WPI (P-6m2, No. 187) (on the lattice of WPBr) was studied in PBE+D3(BJ), where its mean distance to the closest neighbouring atom equals 2.593 Å and its ⟨dNN⟩ (I site, 3-fold coordination) equals 2.766 Å.
titanium zirconium tantalum silicide (TiZr₂Ta₅Si₄) (Cmm2, No. 35) (-3% uniaxial strain along [010], other dimensions held) was studied in r2SCAN, where its mean distance to the closest neighbouring atom equals 2.610 Å, its shortest bond length from Si to its first coordination sphere equals 2.552 Å and its largest Si–ligand distance in the first coordination shell equals 2.668 Å.